First-principles data

HCoO2 (R-3m) | HSE06 | calculated smallest direct gap 4.194 eV
KMnSb (P4/nmm, No. 129) | GGA-PBEsol (remark: not the ground state) | net moment 1.35 μB per atom
Ba₂AuTe₂F₂ (P4̄m2, No. 115), I at the Te position, 1 in 8 | r2SCAN+SOC | substitution energy -1.24 eV
MnFeCoNi (I4̄m2, No. 119) | HSEsol | density of states within about 0.2 eV of the Fermi level 0.415 states/eV per atom | spin polarisation near the Fermi level -49.85 % | largest spin moment on one atom 3.643 μB